With PBEsol, we obtain for perovskite SmScO₃ a magnetization M of 1.0 μB/atom.

Calculations on neutral v_As in CsNa₂As (space group Pmmn, No. 59) (relative to the pure elements, supercell of 32 atoms) with MS0 (remark: doubtful: it includes the strain energy of another functional's geometry) yield an E_form of 2.8 eV.

With WC, we obtain for Re_Si in stishovite (SiO₂) (1/16 substitution) a net spin magnetic moment per cell of 1 μ_B and a largest on-site spin moment of 0.565 μ_B.

Calculations on a (110)-oriented surface of MoGaO₄ (space group I4₁md, No. 109) (9.2-Å-thick slab) with MS-PBEl yield a work function of 5.1 eV.

With r²SCAN, we obtain for a (001)-oriented surface of FeCo₃Ge (space group Cmcm, No. 63) (5.9-Å-thick slab) a N(E) within ~0.2 eV of E_F of 0.603 states/eV per atom, a spin polarization P close to the Fermi level of -41.20 % and a largest on-site spin moment of 3.177 μ_B.

Calculations on a (010)-oriented surface of Ga₂GeO₅ (space group Cmcm, No. 63) (9.8-Å-thick slab) with PBEsol yield a surface energy σ of 1.1 J/m2.

With r2SCAN+rVV10, we obtain for neutral Ni_Sn in Ni₇Sn (space group Fm3̄m, No. 225) (supercell size: 32 atoms) a N(E) within ~0.4 eV of E_F of 1.024 states/eV per atom, a spin polarization P close to the Fermi level of -66.48 %, a net spin magnetic moment per cell of 18.18 μ_B and a largest on-site spin moment of 0.939 μ_B.

With r²SCAN, we obtain for TbH₂O₂Cl (space group P2₁/m, No. 11) (remark: not the ground state) a magnetization M of 1.0 μB/atom.

With SevenNet-l3i5 (machine-learned potential), we obtain for Ta2RuRhGaAl (space group Amm2) an excess enthalpy over a mechanical mixture of P6̄m2 Ta₂Rh₂GaAl and P6̄m2 Ta₂Ru₂GaAl of -20.12 meV per atom.

With HSE06, we obtain for neutral Rh_Ni in Rh₂NiGa₃ (space group P4/mmm, No. 123) (relative to the pure elements, supercell of 24 atoms) (remark: doubtful: it includes the strain energy of another functional's geometry) an E_form of -0.8 eV.

Calculations on SrMgPd2 (space group R-3m) with r2SCAN+rVV10 (remark: doubtful: it includes the strain energy of another functional's geometry) yield an E_f of -0.6 eV/atom.

Calculations on neutral v_O (3-fold site) in ordered Zr₀.₇₅Ti₀.₂₅O₂ (space group I4̄2m, No. 121) (relative to the pure elements, supercell of 24 atoms) with r²SCAN yield an E_form of 6.2 eV.

With PET-OMat-S (machine-learned potential), we obtain for Ta_Ti in TiPt₇ (space group C2/m, No. 12) (1/4 substitution) a substitution energy E_sub of 0.4 eV.

With OFR2, we obtain for Mn_Ti (site 1 of 2) in ordered Ta₁.₅Nb₀.₅TiC₃ (space group P3m1, No. 156) (1/8 substitution) a N(E) within ~0.4 eV of E_F of 0.337 states/eV per atom, a spin polarization P close to the Fermi level of -2.07 %, a net spin magnetic moment per cell of 1.824 μ_B and a largest on-site spin moment of 2.202 μ_B.

Calculations on Bi_Mg in sellaite (MgF₂) (1/8 substitution) with TASK yield a net spin magnetic moment per cell of 0.996 μ_B.

With HSE06, we obtain for neutral v_Sb in SrPdSb (space group I4₁md, No. 109) (relative to the pure elements, supercell of 30 atoms) (remark: doubtful: it includes the strain energy of another functional's geometry) an E_form of 2.5 eV.

Calculations on Zn substituting for Ag in SrAgVO4 (space group P21/m) (1 in 4) with r2SCANh (remark: doubtful: the moment doesn't fit the electron count, so bands are partly filled on this k-mesh) yield a computed largest E_g near the Fermi energy of 3.029 eV, a computed energy separation between the highest filled and lowest empty states of 0.000 eV, a net spin magnetic moment per cell of 0.750 μ_B and a largest on-site spin moment of 0.318 μ_B.

Calculations on neutral v_C in AlMoCN (space group P3m1, No. 156) (supercell size: 36 atoms) with PBEsol yield a N(E) within ~0.4 eV of E_F of 0.405 states/eV per atom.

With EAM (force field), we obtain for a (112̄0)-oriented surface of Ag₄Al₃ (space group R3̄m, No. 166) (7.2-Å-thick slab) a surface energy σ of 1.1 J/m2.

With PET-MAD-S 1.6 (machine-learned potential), we obtain for Cs₂SiH₆ (space group Fm3̄m, No. 225) (remark: without LO-TO splitting) a highest Γ-point phonon frequency of 1828 cm^-1.

With vdW-DF-cx, we obtain for Ta2Nb2Pt5 (space group Immm) (remark: doubtful: it includes the strain energy of another functional's geometry) an excess enthalpy over a mechanical mixture of I4/mmm Ta₄Pt₅ and I4/mmm Nb₄Pt₅ of -0.795 meV per atom.

With PBEsol, we obtain for ordered Mn₅Ge₁.₅Si₁.₅ (space group P6̄2m, No. 189) a N(E) within ~0.4 eV of E_F of 0.930 states/eV per atom, a spin polarization P close to the Fermi level of 2.25 % and a largest on-site spin moment of 2.759 μ_B.

With r²SCAN, we obtain for LaAg3In2 (space group P63/mmc) an E_f of -0.3 eV/atom.

With Stillinger-Weber (force field), we obtain for a (010)-oriented surface of ordered Cd₀.₂Hg₀.₈S₀.₂Te₀.₈ (space group Imm2, No. 44) (11.3-Å-thick slab) a surface energy σ of 0.4 J/m2.

With r²SCAN, we obtain for a neutral Sc vacancy (next to 3 Ag, 5 Ir and 6 Sc) in Sc4Ir3Ag (space group R-3m) (32-atom cell, from the pure elements) an E_form of 3.3 eV.

Calculations on Te substituting for Cl (site 1 of 4) in CuAlCl4 (space group Pna21) (1 in 16) with r²SCAN yield a cell length a of 13.20 Å, a lattice constant b of 7.783 Å, a length of lattice vector c of 6.108 Å, a mean dopant-site bond length (CN = 2) of 2.491 Å and a lattice volume change on a per-atom basis of 6.161 %.

Calculations on Ta_Zr in Sc₂ZrAl₆ (space group P6/mmm, No. 191) (1/6 substitution) with optPBE-vdW yield a substitution energy E_sub of 1.4 eV.

With HSE06, we obtain for In₂AlN₃ (space group P3̄m1, No. 164) a computed band-gap energy of 2.3 eV.

With PBEsol, we obtain for neutral Bᵢ in Ca₃AuIn₃Ge₂ (space group P31m, No. 157) (relative to the pure elements, supercell of 27 atoms) an E_form of 2.9 eV.

With r²SCAN, we obtain for ordered Cd₀.₃₇₅Zn₀.₆₂₅Te (space group Cm, No. 8) a cell length a of 7.673 Å, a lattice constant b of 4.430 Å and a length of lattice vector c of 29.29 Å.

With HSE06, we obtain for the (11-20) surface of CdHgO2 (space group R-3m) (5.2 Å film) a VBM depth below vacuum of 6.2 eV.

With r²SCAN, we obtain for a (110)-oriented surface of Y₅PtTe₄ (space group I4/mmm, No. 139) (11.9-Å-thick slab) a N(E) within ~0.2 eV of E_F of 0.565 states/eV per atom.